[LDA] RbLi2Sb (space group Fm-3m, #225): volume = 23.2 Å³ per atom